{"formula": "monoclinic Ca3Zn8In3", "sg": "#12", "case": "Ga at the In position (8-fold site), 1 in 6", "xc": "PET-MAD-S 1.6 (machine-learned potential)", "substitution energy [eV]": 0.04}